Computed values

crystal; system; theory; remark; quadrupole coupling C_Q of ⁶⁷Zn [MHz]
amorphous oxide of In and Zn in the atomic ratio 1:5; "Zn atom (bonded to 4 O; 2.12 Å from the defect) at an O vacancy (charge +2; the missing O was bonded to 4 Zn; nearest metals Zn at 1.9 Å, Zn at 2.0 Å, Zn at 2.1 Å, Zn at 2.9 Å and Zn at 3.3 Å)"; LAK on r2SCAN geometries; "such values missed their lab check; a learned potential made the glass"; -10.0